First-principles data

| Formula | Symmetry | Functional | Volume [Å³/atom] |
|---|---|---|---|
| CoPt2Zn | I4/mmm | GGA-PBE | 14.1 |